Within hybrid DFT (HSE06), CuCdGeO4 (space group Imma) is found to have a volume of 11.4 Å^3/atom.
Rh3Pt8Ge (space group P-3m1) was studied in DFT (r2SCAN), where its ΔE_f equals -0.09 eV per atom.
In4SiTe3Se (space group Pa-3) was studied in r²SCAN+rVV10, where its crystallographic density D_x equals 5.84 g/cm3, its ΔE vs. competing phases equals 60 meV per atom and its cohesive energy equals 3.22 eV per atom.
Within a calculation of the electrons' pair interaction (RPA screening on LDA's bands), Y3Zr2Sn2Sb (space group Cmcm) is found to have a screened Coulomb parameter N(E_F)⟨W⟩_FS of 0.39.